{"compound": "Si2CN4", "space_group": "Aea2", "system": "Ga_Si defect, μ_i = μ_i(pure element) for every species", "method": "rev-vdW-DF2 with HSE06 band edges", "remark": "not checked against measurements", "defect formation energy with E_F halfway between the VBM and CBM [eV]": 1.88, "energetically most favorable charge state, Fermi level halfway between VBM and CBM [e]": -1}
{"compound": "zinc-blende GaSb", "system": "Mn_Ga defect, μ_i = μ_i(pure element) for every species", "method": "rev-vdW-DF2 with HSE06 band edges", "remark": "an unsure finite-size correction; not checked against measurements", "defect formation energy with E_F halfway between the VBM and CBM [eV]": 1.10, "energetically most favorable charge state, Fermi level halfway between VBM and CBM [e]": -1}
{"compound": "GeAsSe", "space_group": "Pnna", "system": "F on Se's site, with the pure elements as reservoirs", "method": "rev-vdW-DF2 with HSE06 band edges", "remark": "not checked against measurements", "defect formation energy with E_F halfway between the VBM and CBM [eV]": -1.61, "energetically most favorable charge state, Fermi level halfway between VBM and CBM [e]": 1}
{"compound": "diamond-cubic Ge", "system": "As_i defect, μ_i = μ_i(pure element) for every species", "method": "rev-vdW-DF2 with HSE06 band edges", "remark": "an unsure finite-size correction; a lower state may be missing; not checked against measurements", "defect formation energy with E_F halfway between the VBM and CBM [eV]": 3.39, "energetically most favorable charge state, Fermi level halfway between VBM and CBM [e]": 1}
{"compound": "α-quartz SiO2", "system": "Ag_i defect, μ_i = μ_i(pure element) for every species", "method": "HSE06 hybrid DFT", "remark": "a lower state may be missing; not checked against measurements", "defect formation energy with E_F halfway between the VBM and CBM [eV]": 2.76, "energetically most favorable charge state, Fermi level halfway between VBM and CBM [e]": 1, "defect formation energy at the valence band maximum (q = +2) [eV]": -1.40, "defect formation energy at the valence band maximum (q = +1) [eV]": -1.15, "defect formation energy at the valence band maximum (q = -1) [eV]": 11.00}
{"compound": "hexagonal La2O3", "space_group": "P-3m1", "system": "interstitial F, with the pure elements as reservoirs", "method": "HSE06 hybrid DFT", "remark": "a lower state may be missing; not checked against measurements", "defect formation energy with E_F halfway between the VBM and CBM [eV]": -3.14, "energetically most favorable charge state, Fermi level halfway between VBM and CBM [e]": -1, "defect formation energy at the valence band maximum (q = -1) [eV]": -0.50}
{"compound": "cubic InP", "space_group": "F-43m", "system": "Si_In defect, μ_i = μ_i(pure element) for every species", "method": "HSE06 hybrid DFT", "remark": "not checked against measurements", "defect formation energy with E_F halfway between the VBM and CBM [eV]": 0.42, "energetically most favorable charge state, Fermi level halfway between VBM and CBM [e]": 1, "defect formation energy at the valence band maximum (q = +1) [eV]": -0.29}
{"compound": "α-Ga2O3", "space_group": "R-3c", "system": "Zr on Ga's site, with the pure elements as reservoirs", "method": "r2SCAN with HSE06 band edges", "remark": "not checked against measurements", "defect formation energy with E_F halfway between the VBM and CBM [eV]": -4.49, "energetically most favorable charge state, Fermi level halfway between VBM and CBM [e]": 1}
{"compound": "ZrHfO4", "space_group": "P-1", "system": "Mg_i defect, ordered structure, atoms exchanged with the bulk elements", "method": "HSE06 hybrid DFT", "remark": "a lower state may be missing; not checked against measurements", "defect formation energy with E_F halfway between the VBM and CBM [eV]": -0.56, "energetically most favorable charge state, Fermi level halfway between VBM and CBM [e]": 2, "defect formation energy at the valence band maximum (q = +2) [eV]": -6.01, "defect formation energy at the valence band maximum (q = +1) [eV]": -1.24, "defect formation energy at the valence band maximum (q = 0) [eV]": 3.68}
{"compound": "tausonite (TiSrO3)", "system": "Mg_i defect, μ_i = μ_i(pure element) for every species", "method": "r2SCAN with HSE06 band edges", "remark": "a lower state may be missing; not checked against measurements", "defect formation energy with E_F halfway between the VBM and CBM [eV]": -0.19, "energetically most favorable charge state, Fermi level halfway between VBM and CBM [e]": 2}
{"compound": "Al7GaN8", "space_group": "Cm", "system": "Ta_i defect, ordered structure, atoms exchanged with the bulk elements", "method": "rev-vdW-DF2 with HSE06 band edges", "remark": "a lower state may be missing; an unsure finite-size correction; not checked against measurements", "defect formation energy with E_F halfway between the VBM and CBM [eV]": 9.64, "energetically most favorable charge state, Fermi level halfway between VBM and CBM [e]": 3}
{"compound": "wurtzite InN", "space_group": "P63mc", "system": "interstitial C, with the pure elements as reservoirs", "method": "r2SCAN with HSE06 band edges", "remark": "an unsure finite-size correction; a lower state may be missing; not checked against measurements", "defect formation energy with E_F halfway between the VBM and CBM [eV]": 0.71, "energetically most favorable charge state, Fermi level halfway between VBM and CBM [e]": 4}
{"compound": "zinc-blende ZnTe", "system": "Co_Zn defect, μ_i = μ_i(pure element) for every species", "method": "rev-vdW-DF2 with HSE06 band edges", "remark": "not checked against measurements", "defect formation energy with E_F halfway between the VBM and CBM [eV]": 1.55, "energetically most favorable charge state, Fermi level halfway between VBM and CBM [e]": 0.00}
{"compound": "zinc-blende BP", "space_group": "F-43m", "system": "As_P defect, μ_i = μ_i(pure element) for every species", "method": "HSE06 hybrid DFT", "remark": "not checked against measurements", "defect formation energy with E_F halfway between the VBM and CBM [eV]": 0.84, "energetically most favorable charge state, Fermi level halfway between VBM and CBM [e]": 0.00, "defect formation energy at the valence band maximum (q = 0) [eV]": 0.84}
{"compound": "GaInZnO4", "space_group": "R3m", "system": "Hf_Zn defect, μ_i = μ_i(pure element) for every species", "method": "HSE06 hybrid DFT", "remark": "a hybrid suits this metal reservoir poorly; not checked against measurements", "defect formation energy with E_F halfway between the VBM and CBM [eV]": -6.61, "energetically most favorable charge state, Fermi level halfway between VBM and CBM [e]": 2, "defect formation energy at the valence band maximum (q = +2) [eV]": -9.65}
{"compound": "AlIn3As4", "space_group": "P-43m", "system": "B_Al defect, ordered structure, atoms exchanged with the bulk elements", "method": "r2SCAN+rVV10 with HSE06 band edges", "remark": "not checked against measurements", "defect formation energy with E_F halfway between the VBM and CBM [eV]": 2.41, "energetically most favorable charge state, Fermi level halfway between VBM and CBM [e]": 0.00}
{"compound": "Al7InN8", "space_group": "Cm", "system": "Hf_Al defect, ordered alloy, Wyckoff 4b, NN: 4 N, d_avg = 1.89 Å, Δμ_i = 0 vs. pure elements", "method": "HSE06 hybrid DFT", "remark": "a lower state may be missing; a hybrid suits this metal reservoir poorly; not checked against measurements", "defect formation energy with E_F halfway between the VBM and CBM [eV]": 0.13, "energetically most favorable charge state, Fermi level halfway between VBM and CBM [e]": 1, "defect formation energy at the valence band maximum (q = +1) [eV]": -2.14, "defect formation energy at the valence band maximum (q = 0) [eV]": 2.24}
{"compound": "anatase TiO2", "system": "Sb_Ti defect, μ_i = μ_i(pure element) for every species", "method": "r2SCAN with HSE06 band edges", "remark": "not checked against measurements", "defect formation energy with E_F halfway between the VBM and CBM [eV]": 4.66, "energetically most favorable charge state, Fermi level halfway between VBM and CBM [e]": 1}
{"compound": "C", "space_group": "Fd-3m", "system": "Re_C defect, μ_i = μ_i(pure element) for every species", "method": "rev-vdW-DF2 with HSE06 band edges", "remark": "not converged with the cell's size; not checked against measurements", "defect formation energy with E_F halfway between the VBM and CBM [eV]": 12.89, "energetically most favorable charge state, Fermi level halfway between VBM and CBM [e]": 0.00}
{"compound": "Cu2O", "space_group": "Pn-3m", "system": "Ag on Cu's site, with the pure elements as reservoirs", "method": "rev-vdW-DF2 with HSE06 band edges", "remark": "not converged with the cell's size; not checked against measurements", "defect formation energy with E_F halfway between the VBM and CBM [eV]": 0.60, "energetically most favorable charge state, Fermi level halfway between VBM and CBM [e]": 0.00}
{"compound": "PbZrO3", "space_group": "Pbam", "system": "Ag on Pb's site, on the 4h site with 8 O neighbours at a mean 2.73 Å, with the pure elements as reservoirs", "method": "rev-vdW-DF2 with HSE06 band edges", "remark": "not checked against measurements", "defect formation energy with E_F halfway between the VBM and CBM [eV]": 1.84, "energetically most favorable charge state, Fermi level halfway between VBM and CBM [e]": -1}
{"compound": "wurtzite CdS", "space_group": "P6_3mc", "system": "N_i defect, μ_i = μ_i(pure element) for every species", "method": "rev-vdW-DF2 with HSE06 band edges", "remark": "a lower state may be missing; not checked against measurements", "defect formation energy with E_F halfway between the VBM and CBM [eV]": 3.31, "energetically most favorable charge state, Fermi level halfway between VBM and CBM [e]": 1}
{"compound": "zinc-blende InAs", "space_group": "F-43m", "system": "Ir on In's site, with the pure elements as reservoirs", "method": "rev-vdW-DF2 with HSE06 band edges", "remark": "not checked against measurements", "defect formation energy with E_F halfway between the VBM and CBM [eV]": 1.62, "energetically most favorable charge state, Fermi level halfway between VBM and CBM [e]": 1}
{"compound": "cubic GaP", "system": "In_Ga defect, μ_i = μ_i(pure element) for every species", "method": "HSE06 hybrid DFT", "remark": "not checked against measurements", "defect formation energy with E_F halfway between the VBM and CBM [eV]": 0.63, "energetically most favorable charge state, Fermi level halfway between VBM and CBM [e]": 0.00, "defect formation energy at the valence band maximum (q = 0) [eV]": 0.63}
{"compound": "Al7ScN8", "space_group": "Cm", "system": "Cl_i defect, ordered structure, atoms exchanged with the bulk elements", "method": "r2SCAN with HSE06 band edges", "remark": "a lower state may be missing; not converged with the cell's size; not checked against measurements", "defect formation energy with E_F halfway between the VBM and CBM [eV]": 5.55, "energetically most favorable charge state, Fermi level halfway between VBM and CBM [e]": 0.00}
{"compound": "cubic BAs", "space_group": "F-43m", "system": "interstitial Co, with the pure elements as reservoirs", "method": "HSE06 hybrid DFT", "remark": "a lower state may be missing; a hybrid suits this metal reservoir poorly; not checked against measurements", "defect formation energy with E_F halfway between the VBM and CBM [eV]": 2.70, "energetically most favorable charge state, Fermi level halfway between VBM and CBM [e]": 1, "defect formation energy at the valence band maximum (q = +1) [eV]": 1.79, "defect formation energy at the valence band maximum (q = 0) [eV]": 2.99}
{"compound": "Si2ON2", "space_group": "Cmc21", "system": "Pt on Si's site, with the pure elements as reservoirs", "method": "HSE06 hybrid DFT", "remark": "a hybrid suits this metal reservoir poorly; not checked against measurements", "defect formation energy with E_F halfway between the VBM and CBM [eV]": 8.58, "energetically most favorable charge state, Fermi level halfway between VBM and CBM [e]": -1, "defect formation energy at the valence band maximum (q = +1) [eV]": 8.41, "defect formation energy at the valence band maximum (q = 0) [eV]": 9.47, "defect formation energy at the valence band maximum (q = -1) [eV]": 11.88, "defect formation energy at the valence band maximum (q = -2) [eV]": 15.88}
{"compound": "4H-SiC", "space_group": "P6_3mc", "system": "F_i defect, μ_i = μ_i(pure element) for every species", "method": "rev-vdW-DF2 with HSE06 band edges", "remark": "a lower state may be missing; not checked against measurements", "defect formation energy with E_F halfway between the VBM and CBM [eV]": 0.95, "energetically most favorable charge state, Fermi level halfway between VBM and CBM [e]": -1}
{"compound": "B4C", "space_group": "Cm", "system": "S_C defect, 2a site, 6-fold coordinated by B, average neighbour distance 1.74 Å, with elemental reservoirs", "method": "rev-vdW-DF2 with HSE06 band edges", "remark": "not checked against measurements", "defect formation energy with E_F halfway between the VBM and CBM [eV]": 3.80, "energetically most favorable charge state, Fermi level halfway between VBM and CBM [e]": 0.00}
{"compound": "zircon-type HfSiO4", "system": "K_i defect, μ_i = μ_i(pure element) for every species", "method": "r2SCAN with HSE06 band edges", "remark": "a lower state may be missing; not checked against measurements", "defect formation energy with E_F halfway between the VBM and CBM [eV]": 5.22, "energetically most favorable charge state, Fermi level halfway between VBM and CBM [e]": 1}
{"compound": "CuAu-I AlGaAs2", "system": "Cr_i defect, ordered structure, atoms exchanged with the bulk elements", "method": "r2SCAN with HSE06 band edges", "remark": "a lower state may be missing; not checked against measurements", "defect formation energy with E_F halfway between the VBM and CBM [eV]": 1.82, "energetically most favorable charge state, Fermi level halfway between VBM and CBM [e]": 1}
{"compound": "trigonal Te", "system": "C_i defect, μ_i = μ_i(pure element) for every species", "method": "rev-vdW-DF2 with HSE06 band edges", "remark": "an unsure finite-size correction; a lower state may be missing; not checked against measurements", "defect formation energy with E_F halfway between the VBM and CBM [eV]": 4.18, "energetically most favorable charge state, Fermi level halfway between VBM and CBM [e]": 0.00}